First-principles data

A complex of a substitutional magnesium impurity at the silicon site and a substitutional nitrogen impurity at the oxygen site in alpha-quartz SiO2 (charge +2, C1 symmetry, local vibrational mode: the only one, mainly a stretch of O-N) was studied in r2SCAN (remark: may lie within the host's longitudinal optical band), where its kinetic energy distribution (KED) fraction for the N atom in the defect equals 0.45, its mode kinetic energy fraction on O at 1.28 Å from the defect's N equals 0.39, its mode kinetic energy fraction on O at 1.60 Å from the defect's N equals 0.02 and its vibration angle of the defect's N atom with respect to the c-axis equals 8 degrees.